Computed values

Q: What does LDA give for Fe on the Ag site (FeAg) (3-fold site) in Pb2Ag5O6 [P-31m] (1/10 substitution)?
A: The near-Fermi-level density of states (DOS, window half-width ≈ 0.4 eV) is 0.148 states/eV per atom, the spin polarization near the Fermi level is -33.80 %, the cell spin magnetic moment is 4.081 μB and the largest single-site spin moment (m_max) is 3.550 μB.

Task: estimate the PBEsol result for the neutral N vacancy (VN) (site 4 of 5) in NbZr3HfN5 [R3m] (30-atom host supercell).
Answer: near-Fermi-level density of states (DOS, window half-width ≈ 0.4 eV) 0.336 states/eV per atom

Task: estimate the LDA result for Y6C3Se2 [C2/m].
Answer: near-Fermi-level density of states (DOS, window half-width ≈ 0.4 eV) 0.403 states/eV per atom

Q: What does SCAN give for a neutral Si-on-Rh antisite defect (SiRh) in RhTi2Si2 [P4/mbm] (30-atom host supercell)?
A: The near-Fermi-level density of states (DOS, window half-width ≈ 0.4 eV) is 0.601 states/eV per atom.

Task: estimate the PBEsol result for the neutral Ti vacancy (VTi) (site 3 of 4) in BiInTi6 [Amm2] (32-atom host supercell).
Answer: near-Fermi-level density of states (DOS, window half-width ≈ 0.4 eV) 1.281 states/eV per atom

Task: estimate the r2SCAN+SOC result for Ga substituting for Ti in Ti3Se4 [P63/m] (5.56% Ga).
Answer: near-Fermi-level density of states (DOS, window half-width ≈ 0.4 eV) 0.638 states/eV per atom

Task: estimate the r2SCAN+rVV10 result for Al on the Ge site (AlGe) in Ni2La2GeAs [P-6m2] (1/4 substitution).
Answer: near-Fermi-level density of states (DOS, window half-width ≈ 0.4 eV) 0.678 states/eV per atom

Q: What does r2SCAN give for the neutral Se vacancy (VSe) (site 2 of 3) in ZnY6Se5 [C2/m] (36-atom host supercell)?
A: The near-Fermi-level density of states (DOS, window half-width ≈ 0.4 eV) is 0.378 states/eV per atom.

Task: estimate the PBEsol result for PdWV [P4/nmm].
Answer: near-Fermi-level density of states (DOS, window half-width ≈ 0.4 eV) 0.747 states/eV per atom

Task: estimate the PBEsol result for the neutral Co vacancy (VCo) (site 3 of 3) in Ni12Co5Fe [Cmmm] (36-atom host supercell).
Answer: near-Fermi-level density of states (DOS, window half-width ≈ 0.4 eV) 1.155 states/eV per atom, spin polarization near the Fermi level -60.49 %, cell spin magnetic moment 35.93 μB and largest single-site spin moment (m_max) 2.769 μB

Task: estimate the LDA result for rhombohedral Bi (remark: doubtful).
Answer: near-Fermi-level density of states (DOS, window half-width ≈ 0.4 eV) 0.201 states/eV per atom

Q: What does HSE06 give for Ca on the Cu site (CaCu) in Al3Cu2 [P-3m1] (1/12 substitution)?
A: The near-Fermi-level density of states (DOS, window half-width ≈ 0.4 eV) is 0.239 states/eV per atom.

Task: estimate the N12 result for the neutral Ge vacancy (VGe) in ordered Ti2Ge0.5Si0.5 [P4/mcc] (24-atom host supercell).
Answer: near-Fermi-level density of states (DOS, window half-width ≈ 0.4 eV) 0.878 states/eV per atom

Task: estimate the r2SCAN+SOC result for a neutral N interstitial defect (N_{i}) in IrYAsO [P4/nmm] (32-atom host supercell).
Answer: near-Fermi-level density of states (DOS, window half-width ≈ 0.4 eV) 0.210 states/eV per atom

Q: What does AM05 give for CuPd12Sb3 [P4/mmm]?
A: The near-Fermi-level density of states (DOS, window half-width ≈ 0.4 eV) is 0.541 states/eV per atom.

Task: estimate the LDA result for PbZn3Se4 [Pm-3m].
Answer: near-Fermi-level density of states (DOS, window half-width ≈ 0.4 eV) 0.165 states/eV per atom, Hill shear modulus 37.43 GPa, VRH Young's modulus 96.62 GPa, highest zone-center phonon frequency of the computed cell 193.0 cm^-1, Poisson's ratio from the Hill-averaged bulk and shear moduli 0.291 and polycrystalline longitudinal elastic wave velocity v_l 4.153 km s⁻¹

Q: What does r2SCAN give for a sheet of Zr2HfSe3Te3?
A: The near-Fermi-level density of states (DOS, window half-width ≈ 0.4 eV) is 0.156 states/eV per atom.

Q: What does HSE06 give for a neutral H interstitial defect (H_{i}) in In2ZnZr3 [P4/mmm] (24-atom host supercell)?
A: The near-Fermi-level density of states (DOS, window half-width ≈ 0.4 eV) is 0.527 states/eV per atom.

Q: What does SOGGA give for Pd3LaGe [Imma]?
A: The near-Fermi-level density of states (DOS, window half-width ≈ 0.4 eV) is 0.505 states/eV per atom.

Q: What does r2SCAN give for IrTiZr [C2/m]?
A: The near-Fermi-level density of states (DOS, window half-width ≈ 0.4 eV) is 0.714 states/eV per atom.

Task: estimate the GFN1-xTB (tight binding) result for a neutral Cu interstitial defect (Cu_{i}) in Mo3NbSSe7 [P3m1] (36-atom host supercell) (remark: doubtful: it relaxed to a cell whose proportions differ from the given one's by over 8%).
Answer: near-Fermi-level density of states (DOS, window half-width ≈ 0.4 eV) 0.381 states/eV per atom

Q: What does PBEsol give for PtSrGe [P213]?
A: The near-Fermi-level density of states (DOS, window half-width ≈ 0.4 eV) is 0.274 states/eV per atom.

Task: estimate the r2SCAN result for Pd4NiCuSn2 [Pmmm].
Answer: near-Fermi-level density of states (DOS, window half-width ≈ 0.4 eV) 0.384 states/eV per atom

Q: What does LDA give for a neutral Pt vacancy in MgScPt [Pnma] (24-atom cell)?
A: The near-Fermi-level density of states (DOS, window half-width ≈ 0.4 eV) is 0.746 states/eV per atom.